Simulation summary

| formula | symmetry | method | CBM effective mass [m_e] |
|---|---|---|---|
| In1 K1 Mg2 S4 | #121 | GGA-PBEsol | 0.25 |
| Al2 In3 P4 Sb1 | #44 | r2SCAN+D3(BJ) | 0.15 |